First-principles data

formula & symmetry & system & functional & remark & result \\
\hline
cotunnite (lead(II) chloride) & Pnma, #62 & - & LDA & - & harmonic mean of the directional hole effective masses 2.027 mₑ \\
NbTaO5 & Pm, #6 & -2.25% uniaxial strain along [100] & GGA-PBE & doubtful & harmonic mean of the directional hole effective masses 2.227 mₑ \\
ordered Hf0.5Zr0.5Se2 & - & 2D form, +3% uniaxial strain along a shortest lattice vector & r²SCAN & - & harmonic mean of the directional hole effective masses 0.199 mₑ; strain energy 7.738 meV/atom; in-plane uniaxial stress (+ tensile, − compressive) 1.979 N/m \\
ordered Ge0.5Si0.5O2 & Cm, #8 & -3% biaxial strain in the (100) plane & GGA-PBE & doubtful & harmonic mean of the directional hole effective masses 4.142 mₑ \\
ordered WS1.25Se0.75 & Pm, #6 & +3% biaxial strain in the (001) plane, other dimensions held & LDA & - & harmonic mean of the directional hole effective masses 0.675 mₑ \\
TiSi2O6 & C2, #5 & +1% uniaxial strain along [010] & GGA-PBEsol & - & harmonic mean of the directional hole effective masses 2.711 mₑ; strain energy 0.007 meV/atom; stress along the uniaxial loading direction (positive for tension) 0.430 GPa \\
NaICl2 & R-3m & - & LDA+SOC & - & harmonic mean of the directional hole effective masses 1.381 mₑ \\
AlRbSiO4 & P6_3, #173 & on the lattice of KAlSiO4 & GGA-PBE & - & harmonic mean of the directional hole effective masses 1.960 mₑ \\
Zn2SO4 & P2/c, #13 & - & LDA & - & harmonic mean of the directional hole effective masses 0.625 mₑ \\
LaYAl2O6 & I-42m & +0.8% biaxial strain in the (001) plane & GGA-PBEsol & doubtful & harmonic mean of the directional hole effective masses 1.125 mₑ \\
CdSnO2 & P2_1/m, #11 & - & LDA & - & harmonic mean of the directional hole effective masses 0.890 mₑ \\
ordered Hf0.5Zr0.5O2 & I4_1/a, #88 & - & TPSS & doubtful & harmonic mean of the directional hole effective masses 1.592 mₑ \\